With LDA, we obtain for POCl3 (Pmn2_1) a calculated E_g (direct) of 4.666 eV.
Calculations on Cd6SnS3Se4 (Cm) with r2SCAN-L yield a density of electronic states g(E) within roughly 0.4 eV on either side of the Fermi level of 0.055 states/eV per atom.
With SevenNet-l3i5 (machine-learned potential), we obtain for Co2NiSn (P4/mmm) (at the lattice parameters of Pd2NiSn) (remark: without LO-TO splitting) a maximum zone-center phonon frequency (no LO-TO splitting) of 161 cm^-1.
With HSE, we obtain for Ge7S5Se2 (C2/m) a calculated band gap of 0.00 eV.
Calculations on Ta6V2Pd (Immm) (+0.5% uniaxial strain along [010]) with r²SCAN yield a density of electronic states g(E) within roughly 0.2 eV on either side of the Fermi level of 0.840 states/eV per atom, an elastic strain energy of 0.288 meV/atom and an applied uniaxial stress (σ > 0 for tension) of 1.021 GPa.
Calculations on Sc5SiTe4 (I4/m) (+1.5% biaxial strain in the (001) plane) with PET-OMAD-S (machine-learned potential) yield an elastic strain energy of 5.525 meV/atom and an average of the two in-plane principal stresses (tension taken as positive) of 2.391 GPa.
With HSE, we obtain for Mg2Y2Rh4SnSi3 (C2/m) (P-1 order with 46% unlike pairs) a density of electronic states g(E) within roughly 0.4 eV on either side of the Fermi level of 0.349 states/eV per atom.
With r²SCAN, we obtain for Ba4Zr3Se10 (I4/mmm) a volume per atom of 30.1 Å^3/atom.